Computed values

Ba3La3ScTe8 in R-3m was studied in r2SCAN+rVV10, where its density of states at the Fermi level with spin-orbit coupling equals 0.39 per eV per atom. the magnesium indium antimonide Mg2InSb2 in P-3m1 was studied in r2SCAN+rVV10, where its density of states at the Fermi level with spin-orbit coupling equals 0.33 per eV per atom.